Calculated properties

Within HSE06 ΔSCF on r2SCAN+rVV10 geometries, a surface Zn atom (bonded to 4 O; 1.2 Å below the adsorbate-free surface's top heavy atom; one of 2 alike) beside the adsorbed product of the step O-H* + ZnEt2 → O-ZnEt* + C2H6 on hydroxylated wz-ZnO(0001) (5.6 μ-OH nm⁻²) (at a coverage of 0.92/nm²) (remark: its lab check passed, but had no case like this; the slab has an unscreened polarization field; the slab's own field lowers the top's lines by roughly 0.2 eV against the substrate's; the product may have lower forms) is found to have a core-level Zn 2p3/2 binding-energy shift (relative to the substrate's own line) of 0.40 eV.
A surface Zn atom (bonded to 3 O, and to S of the adsorbate; 3.3 Å below the adsorbate-free surface's top heavy atom) beside reacted H2S (split into SH (on Zn) and H (on O)) on amorphous InGaZnO4 with 6.9 OH per nm² (coverage 0.86 per nm²) was studied in r2SCAN ΔSCF on r2SCAN+rVV10 geometries (remark: its lab check passed, but had no case like this; one small patch, and a learned potential made the glass; the surface is metastable, as it has a lower form; other products may be lower), where its core-level Zn 2p3/2 binding-energy shift (relative to the substrate's own line) equals 0.07 eV, its initial-state part of the Zn 2p3/2 shift (relative to the substrate's own line) equals 0.22 eV and its final-state (screening) part of the Zn 2p3/2 shift (relative to the substrate's own line) equals -0.15 eV.